We ran PBEsol with the coupling to phonons on TiCu4Au (F-43m) and found that its Sommerfeld coefficient γ is 19.83 mJ/(mol K²).